DFT results

[r2SCAN+rVV10] silicon dicarbide in Pbam: modulus of rigidity (G) = 147 GPa, modulus of elasticity in tension = 365 GPa
[r2SCAN with independent particles and HSE06's gap, where absorption reaches 1 per μm] Pb2Lu2O5 in P-4m2 (remark: by direct transitions alone, 0.50 eV above the indirect gap): absorption onset (α = 1 μm⁻¹) = 3.23 eV